Computed values

GGA-PBEsol predicts that Cu substituting for Al (6-fold site) in δ-Al3Ni2 [P-3m1] (1 in 18) has a density of states within about 0.4 eV of the Fermi energy of 0.340 states/eV per atom.

MS-B86bl gives Mg3Y3Pt2Al [P31m] a density of states within about 0.4 eV of the Fermi energy of 0.666 states/eV per atom.

HSE gives SnIn$_{2}$GeP$_{4}$ [Fmm2] a density of states within about 0.4 eV of the Fermi energy of 0.085 states/eV per atom.

MS-PBEl gives Pt$_{2}$In$_{3}$ [P$\bar{3}$m1] a density of states within about 0.4 eV of the Fermi energy of 0.238 states/eV per atom.